Computed values

* Ru2Al3 (I4/mmm), free-standing 0.36 nm thick (101) film, 6 atomic layers, both faces Al-terminated and cut 0.58 Å above the next Al layer: PBEsol on rescaled r2SCAN geometries (remark: partly reconstructed from the ideal cut) density of states at the Fermi level 0.388 states/(eV atom)
* h-BN (P6_3/mmc), Mg at the B position next to a N-site vacancy, at the measured lattice, charge +1, spin 1/2, about Cs symmetry, nucleus: Mg with 3 N at 1.98 to 2.19 Å, part of the defect, 1.98 Å from the atom with the most spin: DD-PBE0 on HSE06 geometries (remark: the isotropic part lacks core polarization) ²⁵Mg isotropic hyperfine coupling constant 11.7 MHz, axial component b of the ²⁵Mg hyperfine tensor (A∥ = A_iso + 2b) -0.91 MHz
* Cl-covered GaN(0001) having three Cl atoms for each four uppermost Ga, reaction Ga(NMe2)* + Cl* + HNMe2(g) → Ga(NMe2)2* + HCl(g) at a top Ga atom (originally bonded to 3 N and 2 Cl), A = 1.05 nm² per surface cell: rev-vdW-DF2//r2SCAN+rVV10 (remark: not checked against measurements; a state may be metastable; the polar slab has an unscreened field) ligand uptake energy (negative = exothermic) 2.15 eV
* adsorbed CH2CN on Al-terminated NiAl(100): r2SCAN+rVV10//rev-vdW-DF2 (remark: the same calculation in rev-vdW-DF2 missed its lab check) ΔEf (vs. CH4(g), NH3(g), H2(g)) 1.48 eV
* H3PO4-induced Si–O scission of Si(OH)3-OSi(NH2)3 (SiON cluster model) in water, associative pathway, 3 additional explicit waters, etchant concentration 1 mol/L: ωB97M-V/SMD//B3LYP-D4 (remark: this method missed its lab check) ΔG of the reactant complex vs. separated reactants (25 °C) -23.0 kJ mol⁻¹, relative Gibbs energy of TS1 (Si-O formation, 25 °C, separated reactants taken as zero) 21.0 kJ mol⁻¹, Gibbs energy of the addition intermediate at 25 °C measured from the isolated reactants 9.5 kJ mol⁻¹, Gibbs free energy of TS2 (Si–O bond cleavage with 2 H transfers) relative to the separated reactants at 25 °C 43.0 kJ mol⁻¹, free energy of the product complex with respect to the isolated reactants at 25 °C -10.7 kJ mol⁻¹
* SiOCN (amorphous, 11 at% H, model formula Si40O40N18C10H14), reaction Si-C + HCl → Si-Cl + H-C of one molecule with one Si-C bond, at one 1.98 Å bond picked for a low product, with the attacked Si bonded to 2 O, 1 N and 1 C, and the leaving C to 2 H and 2 Si at angles of 97°, 109° and 140° to the bond: r2SCAN+rVV10 (remark: not checked against measurements; the glass is a bond-switching model) E(pre-reaction complex) − E(empty glass) − E(free molecule) -0.56 eV
* β-Si3N4 (P63/m), Al on Si's site next to Si on N's site, charge +1, spin 1/2, on the N site with 3 Si at a mean 1.73 Å, about C1 symmetry, nucleus: N with 2 Si at 1.68 to 1.71 Å and 1 Al at 1.79 Å, 2.67 Å from the atom with the most spin: PBEsol on HSE06 geometries (remark: this charge is never the stable one; the sign means little, as η is near 1) e²Qq/h (¹⁴N) -0.94 MHz
* polar orthorhombic ZrO2 (S.G. 29, Pca21), 1.56% O site vacancies, uncompensated, (111) film, biaxial strain of -2%, Zr32O63 cell, uniform switching where the spacer layers take over the polar role and vice versa: r2SCAN+rVV10 (remark: this method missed its lab check; real films switch at far lower fields) homogeneous-switching coercive field from the path's steepest slope, forward 8.4 MV/cm, homogeneous-switching coercive field from the path's steepest slope, backward 7.2 MV/cm
* Al–O bond cleavage in Al(OH)2(H2O)-OAl(OH)2(H2O) (Al2O3 cluster model) by acetic acid in aqueous solution, explicit solvation by 3 further H2O, 1 mol dm⁻³ etchant, mechanism in which the metal first coordinates the new ligand: ωB97M-V/C-PCM//B3LYP-D4 (remark: this method missed its lab check; the change with temperature is unreliable; the metal has fewer neighbors than in many solids, so may react far more easily than its film; the metal may hold too few waters; ωB97M-V's barriers on metals are below measured ones; forms with a further bridge, which can be much lower, were left out) log10 of the Eyring rate constant per bond (s⁻¹) at 80 °C and 1 M etchant 4.1
* CH3CH2I(a) → CH3CHI(a) + H(a) on the Mo(110) surface with a preadsorbed iodine density of 5.3 atoms/nm², lateral cell area: 1.12 nm²: RPBE//rev-vdW-DF2 (remark: the barrier may be too high, as the path starts above the reactants' lowest state; the layer rearranges into a higher form than its reference, and a lower one may exist) transition-state energy referenced to the vapour-phase reactant 2.03 eV
* reduced-density amorphous InGaZnO4 (ρ = 5.53 g cm⁻³), O atom (neighbours Ga at 1.93 Å (which has 4 O), Ga at 1.96 Å (4 O), Ga at 1.97 Å (4 O), Ga at 2.13 Å (5 O); 2.21 Å from the defect) at an O vacancy (charge +2; the missing O was bonded to 2 Ga and 1 Zn; nearest metals Ga at 1.8 Å, Zn at 2.0 Å, Ga at 2.1 Å, Ga at 3.3 Å and Ga at 3.7 Å), 1 eV broadening applied, energy calibrant: measured ZnO peak: r2SCAN with half a core hole (remark: such values missed their lab check; a learned potential made the glass) O K-edge XANES onset energy at σ = 0.25 Mb 533.23 eV, normalized first moment of the O K-edge XAS spectrum over 528–548 eV 539.07 eV, O K-edge absorption peak energy (single peak) 535.8 eV
* amorphous Al2O3 film on amorphous InGaZn4O7, added N atom (bonded to 1 Ga at 1.94 Å, 2 Zn at 2.04 to 2.08 Å and 2 In at 2.13 to 2.42 Å; 6.3 Å into the amorphous InGaZn4O7 from the interface) at N on O's site with added H (charge 0; 6.8 Å into the amorphous InGaZn4O7 from the interface) in a stack: PBEsol ΔSCF on HSE06 geometries (remark: atoms' shifts narrowly missed their lab check; one small model of the interface; includes a wider rearrangement of the stack) N 1s core-level binding energy referenced to the a-InGaZn4O7 VBM (calibrated against one experimental line) 395.74 eV
* reaction AlCl3* → AlCl2* + Cl* on Al-terminated γ-TiAl(110) precovered with 6.6 I per nm², lateral cell area: 1.37 nm²: optB88-vdW//rev-vdW-DF2 (remark: the same calculation in rev-vdW-DF2 missed its lab check on clean surfaces' barriers; the barrier may be far too high, as the path may not begin at the reactant's lowest pose; the surface itself rearranges; may include a further rebuilding of the surface; it binds differently on the clean surface) change in transition-state energy from the clean surface, with both energies relative to the gas 1.81 eV
* polar orthorhombic Hf0.5Zr0.5O2 (S.G. 29, Pca21), 1.56% O site vacancies, uncompensated, Hf16Zr16O63 SQS (one configuration), (111) film strained biaxially by -2%, collective polarization reversal with role reversal of polar and spacer layers: DFT-PBEsol (remark: not checked against measurements) ΔEsw (switching barrier) 45.5 meV per formula unit, energy offset of the reversed-polarization state from the starting state, without dopant migration 10.1 meV per formula unit, Psp (half the switching charge along c) 58.4 μC/cm2
* amorphous 2:1:1 indium-gallium-zinc oxide, O atom (bonded to 3 In and 1 Ga; 3.56 Å from the defect) at an O vacancy with one H 2.6 Å away (charge -1; as H on metal; the missing O was bonded to 2 In and 2 Zn; the metals nearest to the vacant site are Zn at 1.6 Å, In at 1.9 Å, In at 2.1 Å, Zn at 2.5 Å and Zn at 3.5 Å): LAK on r2SCAN geometries (remark: such values missed their lab check; a learned potential made the glass; metals trap two of the electrons, and in HSE06 such forms are almost never as stable as charge +1) ¹⁷O quadrupolar coupling constant C_Q 3.10 MHz
* Nb2N (P-31m), vacancy-mediated La diffusion, substituting for Nb, as a complex with a vacant Nb site: RPBE on r2SCAN geometries (remark: not checked against measurements; activation energies built on it missed their lab check) migration energy in the (001) plane 3.65 eV, upper bound on the migration barrier for three-dimensional diffusion 3.93 eV, highest saddle-point energy for solute jumps, relative to the most stable solute–vacancy pair 3.65 eV
* clean MgO(100), F atom (in F5W; bonded to W; one of 2 alike) of the adsorbed product of the step WF6 → WF5* + F*, adsorbed at a surface density of 0.71 × 10¹⁴ per cm²: r2SCAN ΔSCF on r2SCAN+rVV10 geometries (remark: its lab check passed, but had no case like this; the product may have lower forms) EB(F 1s) (adsorbate-free surface E_vac = 0, calibrated to one experimental line) 688.91 eV
* polar Pca2_1 Hf0.5Zr0.5O2(001) slab between the O faces of two RuO2(100) electrodes shorted together, 8 cation planes thick, ordered alloy, rutile RuO2 strained to fit the film, abrupt single-domain model, polarization counted from cubic fluorite, with 1/2 H added for each outermost cation at its top interface, polarized toward the top interface: TASK on r2SCAN+rVV10 geometries (remark: not checked against measurements; an electrode reconstructed; sensitive to spin) out-of-plane E-field in the film (negative if depolarizing) -8.5 MV/cm
* monoclinic Ga2O3, Li at the Ga position next to Ti at the Ga position, charge +2, spin 3/2, on the Ga site with 4 O at a mean 1.84 Å and the Ga site with 6 O at a mean 2.00 Å, about Cs symmetry, nucleus: Ga with 4 O at 1.82 to 1.89 Å, 3.54 Å from the atom with the most spin, mean of 2 alike: hybrid DFT (HSE06) (remark: the ground state is unsure) nuclear quadrupole coupling constant (NQCC) of gallium-69 24.2 MHz, ηQ 0.77, local spin population from Voronoi analysis -0.006 electrons, l = 0 projected spin population in the atom's PAW sphere -0.005 electrons, p contribution to the site's PAW-sphere spin magnetisation -0.010 electrons, d-orbital spin population in the atom's PAW sphere 0.005 electrons
* the third transition state in the aqueous cleavage of the Sn-O bond of Sn(OH)2F-OSn(OH)3 (a cluster model of SnO2) by HF2⁻, 3 further explicit waters, etchant at 1 mol/L, a path on which the metal first binds the new group; at this point: Sn-O forms and Sn-O breaks: ωB97M-V/SMD//B3LYP-D4 Sn-O Wiberg bond order (bond to the leaving group) 0.19, IAO partial charge of the central Sn 2.02 e, charge of the departing O atom in the intrinsic atomic orbital basis -0.87 e, Wiberg bond index of the forming Sn–O bond 0.18
* clean Si0.5Ge0.5(100)-p(2×2) with buckled dimers, C atom (in CH3; bonded to 3 H, and to Ge of the surface) of reacted InMe3 (split into CH3In (on Ge and Si), CH3 (on Ge) and CH3 (on Si)), adsorbed at a surface density of 0.82 × 10¹⁴ per cm²: HSE06 ΔSCF on r2SCAN+rVV10 geometries (remark: not checked against measurements; one random arrangement of the alloy; other products may be lower) shift in carbon 1s binding energy from that of carbon bonded to 3 H and In in trimethylindium vapour -0.37 eV
* Al diffusion along the Σ13 (31-40)[0001] symmetric tilt grain boundary in hcp Ru: DFT-PBEsol (remark: the same calculation in r2SCAN missed its lab check) E_seg relative to the most stable bulk Ru site (negative = bound) -0.80 eV
* zincblende ZnSe (F-43m), As at the Se position, charge -1, atom: Zn with 1 As at 2.36 Å and 3 Se at 2.49 Å, 2.4 Å from the defect: HSE06 ΔSCF on r2SCAN geometries (remark: such values missed their lab check, which had only other elements) Zn 2p BE shift vs. pristine crystal -0.83 eV
* gaseous Sn(N(CH3)2)3(NH2NH): ωB97X-D3(BJ) total dipole moment 1.48 D
* one fluorine atom introduced into the amorphous Ta50N32O18 structure, single model, ground-state site, neighbours Ta (2.05 Å), Ta (2.08 Å), O (2.69 Å), ZPE not included: DFT (r2SCAN) (remark: not checked against measurements; a site's energy may be too low, if the glass itself settled; a cell of the glass isn't fully settled; a most stable site has a host atom moved to another place, and a lower one may have been missed; a learned potential made the glass) lowest site solution energy per atom referenced to gaseous F2 -4.47 eV
* amorphous indium zinc oxide with an atomic In:Zn ratio of 1:5, O atom (neighbours Zn at 1.91 Å (which has 4 O), Zn at 1.96 Å (4 O), Zn at 2.01 Å (4 O), Zn at 2.24 Å (4 O)), undefected host, quenched structure no. 4, broadening width 1 eV, energies corrected to reproduce the experimental peak in ZnO: r2SCAN with half a core hole (remark: such values missed their lab check; a learned potential made the glass) O K-edge XANES onset energy at σ = 0.25 Mb 531.48 eV, normalized first moment of the O K-edge XAS spectrum over 528–548 eV 538.60 eV, E_peak (O K-edge XAS, peak 1 of 3) 537.2 eV, energy of the 2nd of 3 maxima in the oxygen K-edge X-ray absorption spectrum 542.8 eV, O K-edge absorption peak energy (3rd of 3 peaks) 546.8 eV
* TaAl3 (I4/mmm), D022 structure, under a constant hydrostatic pressure of 8 GPa, in shear on (001) along [010], other stresses relaxed, stress and strain counted from the hydrostatic state: DFT-PBEsol (remark: not checked against measurements; in r2SCAN an instability sets in before the peak) ideal shear strength τ_max (first peak of true stress vs. strain) 21.8 GPa, engineering shear strain γ at the ideal shear strength 28 %
* intermediate of the gas-phase silylation Rh(acac)(cod) + SiHCl3 → Rh(SiCl3)(cod) + Hacac, singlet, whose only reacting bonds are the old Rh-O and the new Rh-Si; Hacac: acetylacetone (enol), acac: acetylacetonate, cod: 1,5-cyclooctadiene: ωB97X-D3(BJ) separation of the hydrogen and oxygen atoms between which the reaction forms a bond 2.60 Å, H-O Mayer bond order (bond formed by the reaction) 0.00
* 3C-SiC, interstitial Mn atom, defects of charge +1 at 1 × 10²⁰ cm⁻³, no scattering by free electrons or holes: PBEsol (partly with r2SCAN force constants) + T-matrix and Boltzmann transport (remark: the same calculation in r2SCAN missed its lab check on dopants that give free carriers; the defect's scattering is probably a little low; may not be converged in the phonon mesh) 200 K lattice thermal conductivity 358 W m⁻¹ K⁻¹, 400 K lattice thermal conductivity 186 W m⁻¹ K⁻¹, 600 K lattice thermal conductivity 130 W m⁻¹ K⁻¹
* monoclinic HfO2 (P21/c), Ca on Hf's site next to N on O's site, charge -2, spin 1/2, on the O site with 4 Hf at a mean 2.20 Å, about C1 symmetry, nucleus: O with 3 Hf at 2.11 to 2.16 Å and 1 Ca at 2.28 Å, 2.76 Å from the atom with the most spin: hybrid DFT (HSE06) isotropic part of the ¹⁷O hyperfine tensor -9.17 MHz, A_dip(¹⁷O) (A∥ = A_iso + 2A_dip) -3.78 MHz, oxygen-17 quadrupole coupling constant (QCC) 1.63 MHz, ηQ 0.42, local spin population from Voronoi analysis 0.020 electrons, l = 0 projected spin population in the atom's PAW sphere 0.001 electrons
* hydrolysis of the In–As bond in the InAs cluster model In(OH)2(H2O)-AsH2 by H2O in aqueous solution, no added explicit water, 1 mol L⁻¹ etchant, hydrolytic cleavage path: ωB97M-V/C-PCM//B3LYP-D4 (remark: this method missed its lab check; includes the metal's uptake of water; the metal may hold too few waters) ΔG of the reactant complex vs. separated reactants (25 °C) -1.5 kJ mol⁻¹, Gibbs energy of TS1 with respect to the separated reactants at 25 °C, step with 2 H transfers 124.5 kJ mol⁻¹, G_rel of the intermediate (bond retained, no new ligand but H₂O on the metal, T = 25 °C, isolated reactants as zero) 64.3 kJ mol⁻¹, free energy of the product complex with respect to the isolated reactants at 25 °C 81.9 kJ mol⁻¹
* bixbyite In2O3, Ge at the In position next to N at the O position, ground-state configuration in each charge state: hybrid DFT (HSE06) (remark: the supercell may bias an open shell's anisotropy; not checked against measurements) P_min (q = +3, EF at VBM), lowest principal value of the elastic dipole tensor Pij (P > 0 for expansion) -1.8 eV, elastic dipole P_mid (intermediate eigenvalue, positive for outward expansion of the crystal), charge +3, EF = VBM 4.1 eV, P1 in the +3 charge state for EF = Ev (elastic dipole principal values ordered P1 ≥ P2 ≥ P3, positive for dilatation of the crystal) 11.8 eV